First-principles data

ZrTiSi2 in #11, (010) facet, t_film = 5.5 Å by BLYP -> work function φ 3.27 eV